{"compound": "tetragonal Hf₂PdPt₃", "space_group": "P4mm", "system": "using the Hf₂PdAu₃ cell parameters", "method": "PBEsol", "density of states within about 0.2 eV of the Fermi energy [states/eV per atom]": 0.572, "intraband plasma frequency ωp (isotropic average) [eV]": 4.185, "basal-plane Drude plasma energy ħω_p [eV]": 4.529, "free-carrier plasma energy in the c direction [eV]": 3.394, "ρ0λ averaged over transport directions [10⁻¹⁶ Ω m²]": 13.71, "in-plane ρλ product [10⁻¹⁶ Ω m²]": 12.14}
{"compound": "tetragonal YScInN₃", "space_group": "I4mm", "method": "PBEsol on HSE06 bands + SOC", "remark": "doubtful", "basal-plane hole mobility at room temperature [cm² V⁻¹ s⁻¹]": 136.3, "μh (∥ c, 300 K) [cm² V⁻¹ s⁻¹]": 18.52, "average hole drift mobility in the plane of strain at room temperature [cm² V⁻¹ s⁻¹]": 136.3, "hole drift mobility perpendicular to the plane of strain (T = 300 K) [cm² V⁻¹ s⁻¹]": 18.52}